First-principles data

We ran ωB97X-D3(BJ) on the gas-phase ligand exchange TiBr4 + SiCl4 → TiBr3Cl + SiBrCl3 and found that its activation entropy at 298 K and 1 bar (from separated reactants, singlet path) is -165.8 J/(mol K) and its zero-point contribution to the activation enthalpy (from separated reactants, singlet path) is 1.5 kJ/mol. When the gas-phase oxidative addition MoCp2 + CH4 → MoH(CH3)Cp2 is calculated with ωB97X-D3(BJ), the activation entropy at 298 K and 1 bar (from separated reactants, triplet path) is -135.6 J/(mol K) and the zero-point contribution to the activation enthalpy (from separated reactants, triplet path) is -1.8 kJ/mol. When the gas-phase abstraction Ru(acac)2(CO)2 + H → Ru(CH3C(O)CHC(CH2)O)(acac)(CO)2 + H2 (acac: acetylacetonate) is calculated with ωB97X-D3(BJ), the activation entropy at 298 K and 1 bar (from separated reactants, doublet path) is -95.2 J/(mol K) and the zero-point contribution to the activation enthalpy (from separated reactants, doublet path) is -6.3 kJ/mol. We ran ωB97X-D3(BJ) on the oxidative addition RhCl(PF₃)₂(g) + N₂H₄(g) → Rh(NH₂)₂Cl(PF₃)₂(g) (remark: spin-contaminated) and found that its activation entropy at 298 K and 1 bar (from separated reactants, singlet path) is -177.6 J/(mol K) and its zero-point contribution to the activation enthalpy (from separated reactants, singlet path) is -4.1 kJ/mol. We ran ωB97X-D3(BJ) on the addition reaction MoO₂Cl₂ + SiH₄ → Mo(SiH₃O)(OH)Cl₂ in the gas phase and found that its activation entropy at 298 K and 1 bar (from separated reactants, singlet path) is -146.2 J/(mol K) and its zero-point contribution to the activation enthalpy (from separated reactants, singlet path) is 0.1 kJ/mol. We ran ωB97X-D3(BJ) on the addition reaction MoO₂I₂ + SiH₄ → Mo(SiH₃O)(OH)I₂ in the gas phase and found that its activation entropy at 298 K and 1 bar (from separated reactants, singlet path) is -148.3 J/(mol K) and its zero-point contribution to the activation enthalpy (from separated reactants, singlet path) is -0.5 kJ/mol. We ran ωB97X-D3(BJ) on the gas-phase protolysis CoCp(CO)2 + N2H4 → Co(NH2NH)(CO)2 + CpH and found that its activation entropy at 298 K and 1 bar (from separated reactants, singlet path) is -163.4 J/(mol K) and its zero-point contribution to the activation enthalpy (from separated reactants, singlet path) is -11.8 kJ/mol. When the gas-phase reaction MoCl5 + Si(NH2)(OSiH3)3 → Mo(NH2)Cl4 + SiCl(OSiH3)3 (second reactant: a molecular model of an amino group on oxide; surface modeled: silicon oxynitride) is calculated with ωB97X-D3(BJ), the activation entropy at 298 K and 1 bar (from separated reactants, doublet path) is -223.8 J/(mol K) and the zero-point contribution to the activation enthalpy (from separated reactants, doublet path) is 6.2 kJ/mol. When the gas-phase reaction CoCp(CO) + SiH3NHSiH3 → CoH(N(SiH3)2)Cp(CO) (second reactant: a molecular model of an imide bridge; surface modeled: silicon nitride) is calculated with ωB97X-D3(BJ), the activation entropy at 298 K and 1 bar (from separated reactants, triplet path) is -178.3 J/(mol K) and the zero-point contribution to the activation enthalpy (from separated reactants, triplet path) is -10.0 kJ/mol. We ran ωB97X-D3(BJ) on the gas-phase ligand exchange TaBr5 + SiH3N(CH3)2 → Ta(N(CH3)2)Br4 + SiH3Br and found that its activation entropy at 298 K and 1 bar (from separated reactants, singlet path) is -208.4 J/(mol K) and its zero-point contribution to the activation enthalpy (from separated reactants, singlet path) is 9.2 kJ/mol. We ran ωB97X-D3(BJ) on the oxidative addition Ru(CO)₄(g) + H₂O(g) → RuH(OH)(CO)₄(g) and found that its activation entropy at 298 K and 1 bar (from separated reactants, singlet path) is -144.2 J/(mol K) and its zero-point contribution to the activation enthalpy (from separated reactants, singlet path) is -2.7 kJ/mol. When the gas-phase reaction MoOCl4 + HOSiH2OSiH2OH → Mo(OSiH2OSiH2OH)(OH)Cl4 (second reactant: a molecular model of a pair of neighbouring silanols; surface modeled: silica) is calculated with ωB97X-D3(BJ) (ωB97X-V for some structures), the activation entropy at 298 K and 1 bar (from separated reactants, singlet path) is -190.4 J/(mol K) and the zero-point contribution to the activation enthalpy (from separated reactants, singlet path) is -6.2 kJ/mol. When the gas-phase silylation Mo((CH3)3CN)2(N(CH3)2)2 + SiH4 → Mo((CH3)3CN)2(N(CH3)2)(SiH3) + HN(CH3)2 is calculated with ωB97X-D3(BJ), the activation entropy at 298 K and 1 bar (from separated reactants, singlet path) is -162.5 J/(mol K) and the zero-point contribution to the activation enthalpy (from separated reactants, singlet path) is 6.4 kJ/mol. We ran ωB97X-D3(BJ) on the gas-phase abstraction Cu(iPr-amd) + OH → Cu(CH3CH(CH3)NC(CH2)NCH(CH3)CH3) + H2O (iPr-amd: N,N'-diisopropylacetamidinate) and found that its activation entropy at 298 K and 1 bar (from separated reactants, doublet path) is -168.6 J/(mol K) and its zero-point contribution to the activation enthalpy (from separated reactants, doublet path) is -1.1 kJ/mol. We ran ωB97X-D3(BJ) on the gas-phase reaction C6H5NH2 + Si(OCH3)(OSiH3)3 → Si(OH)(OSiH3)3 + C6H5NHCH3 (second reactant: a molecular model of a methoxy group; surface modeled: silica) and found that its activation entropy at 298 K and 1 bar (from separated reactants, singlet path) is -207.4 J/(mol K) and its zero-point contribution to the activation enthalpy (from separated reactants, singlet path) is 0.2 kJ/mol. When the gas-phase abstraction Ni(acac)2 + H → Ni(CH3C(O)CHC(CH2)O)(acac) + H2 (acac: acetylacetonate) is calculated with ωB97X-D3(BJ) (remark: a ground state's spin is unsure), the activation entropy at 298 K and 1 bar (from separated reactants, quartet path) is -98.1 J/(mol K) and the zero-point contribution to the activation enthalpy (from separated reactants, quartet path) is -6.7 kJ/mol. We ran ωB97X-D3(BJ) on the gas-phase reaction Si(OCH3)3(CH2CH2CH3) + SiH(OSiH3)3 → Si(OCH3)2(CH2CH2CH3)(Si(OSiH3)3) + CH3OH (second reactant: a molecular model of a hydride; surface modeled: silica) and found that its activation entropy at 298 K and 1 bar (from separated reactants, singlet path) is -220.7 J/(mol K) and its zero-point contribution to the activation enthalpy (from separated reactants, singlet path) is 1.7 kJ/mol. We ran ωB97X-D3(BJ) on the gas-phase reaction Hf(MeCp)2(CH3)2 + SiH3NHSiH3 → Hf(N(SiH3)2)(MeCp)2(CH3) + CH4 (second reactant: a molecular model of an imide bridge; surface modeled: silicon nitride) and found that its activation entropy at 298 K and 1 bar (from separated reactants, singlet path) is -231.7 J/(mol K) and its zero-point contribution to the activation enthalpy (from separated reactants, singlet path) is 5.5 kJ/mol. When the gas-phase formation of Zn(HCOO)Cl and HCl from ZnCl₂ and HCOOH by protonolysis is calculated with ωB97X-D3(BJ), the activation entropy at 298 K and 1 bar (from separated reactants, singlet path) is -141.1 J/(mol K) and the zero-point contribution to the activation enthalpy (from separated reactants, singlet path) is -7.2 kJ/mol. When the gas-phase ligand exchange Cu(acac)2 + SiH3N(CH3)2 → Cu(N(CH3)2)(acac) + SiH3OC(CH3)(CHC(CH3)(O)) (acac: acetylacetonate) is calculated with ωB97X-D3(BJ), the activation entropy at 298 K and 1 bar (from separated reactants, doublet path) is -188.8 J/(mol K) and the zero-point contribution to the activation enthalpy (from separated reactants, doublet path) is 2.3 kJ/mol. When the gas-phase oxidative addition Rh(C2H4)Cp + CH3OH → RhH(C2H4)(CH3O)Cp is calculated with ωB97X-D3(BJ), the activation entropy at 298 K and 1 bar (from separated reactants, singlet path) is -173.3 J/(mol K) and the zero-point contribution to the activation enthalpy (from separated reactants, singlet path) is -2.9 kJ/mol. We ran ωB97X-D3(BJ) on the gas-phase reaction CoCp(CO) + B(OH)(OSiH3)2 → CoH(OB(OSiH3)2)Cp(CO) (second reactant: a molecular model of boron's hydroxyl; surface modeled: silica) and found that its activation entropy at 298 K and 1 bar (from separated reactants, singlet path) is -198.9 J/(mol K) and its zero-point contribution to the activation enthalpy (from separated reactants, singlet path) is -5.3 kJ/mol. We ran ωB97X-D3(BJ) on the gas-phase formation of SiHCl₂OCHO and H₂ from SiH₂Cl₂ and HCOOH by protonolysis and found that its activation entropy at 298 K and 1 bar (from separated reactants, singlet path) is -167.1 J/(mol K) and its zero-point contribution to the activation enthalpy (from separated reactants, singlet path) is -2.4 kJ/mol. When the insertion channel of the gas-phase SiCl₂ + SiHCl₃ reaction leading to SiHCl₂SiCl₃ is calculated with ωB97X-D3(BJ), the activation entropy at 298 K and 1 bar (from separated reactants, singlet path) is -167.8 J/(mol K) and the zero-point contribution to the activation enthalpy (from separated reactants, singlet path) is 2.6 kJ/mol. We ran ωB97X-D3(BJ) on the gas-phase conversion of NbF₅ to Nb(SiH₃)F₄ via silylation by SiH₄ with release of HF and found that its activation entropy at 298 K and 1 bar (from separated reactants, singlet path) is -139.2 J/(mol K) and its zero-point contribution to the activation enthalpy (from separated reactants, singlet path) is 0.8 kJ/mol. When the gas-phase ligand exchange SiHCl3 + TiCl4 → SiCl4 + TiHCl3 is calculated with ωB97X-D3(BJ), the activation entropy at 298 K and 1 bar (from separated reactants, singlet path) is -164.8 J/(mol K) and the zero-point contribution to the activation enthalpy (from separated reactants, singlet path) is 2.9 kJ/mol. We ran ωB97X-D3(BJ) on gas-phase NH₃ activation by Ru(dmbd)(CO)₂ to form the oxidative addition product RuH(dmbd)(NH₂)(CO)₂ (dmbd: 2,3-dimethylbutadiene) and found that its activation entropy at 298 K and 1 bar (from separated reactants, singlet path) is -161.6 J/(mol K) and its zero-point contribution to the activation enthalpy (from separated reactants, singlet path) is -2.3 kJ/mol. When the gas-phase abstraction Ru(dmpd)2 + OH → Ru(CH3C(CH2)CHC(CH2)CH2)(dmpd) + H2O (dmpd: 2,4-dimethylpentadienyl) is calculated with ωB97X-D3(BJ), the activation entropy at 298 K and 1 bar (from separated reactants, doublet path) is -132.9 J/(mol K) and the zero-point contribution to the activation enthalpy (from separated reactants, doublet path) is -5.8 kJ/mol. We ran ωB97X-D3(BJ) on the gas-phase abstraction RhCl3 + SiCl3 → RhCl2 + SiCl4 (remark: a ground state's spin is unsure) and found that its activation entropy at 298 K and 1 bar (from separated reactants, doublet path) is -169.4 J/(mol K) and its zero-point contribution to the activation enthalpy (from separated reactants, doublet path) is 1.2 kJ/mol. We ran ωB97X-D3(BJ) on the gas-phase formation of Ga(NH₂NH)(CH₃)₂ and CH₄ from Ga(CH₃)₃ and N₂H₄ by protonolysis and found that its activation entropy at 298 K and 1 bar (from separated reactants, singlet path) is -158.9 J/(mol K) and its zero-point contribution to the activation enthalpy (from separated reactants, singlet path) is -5.5 kJ/mol. We ran ωB97X-D3(BJ) on the gas-phase reaction CoCp(CO) + cyclo[NHSiH2NHSiH2] → CoH(cyclo[NSiH2NHSiH2])Cp(CO) (second reactant: a molecular model of a silazane ring of two Si; surface modeled: silicon nitride) (remark: a structure keeps a stray imaginary mode) and found that its activation entropy at 298 K and 1 bar (from separated reactants, singlet path) is -187.4 J/(mol K) and its zero-point contribution to the activation enthalpy (from separated reactants, singlet path) is -3.0 kJ/mol. When the gas-phase protolysis Si(CH3)3(N(CH3)2) + HCOOH → Si(CH3)3(OCHO) + HN(CH3)2 is calculated with ωB97X-D3(BJ), the activation entropy at 298 K and 1 bar (from separated reactants, singlet path) is -196.2 J/(mol K) and the zero-point contribution to the activation enthalpy (from separated reactants, singlet path) is 13.0 kJ/mol.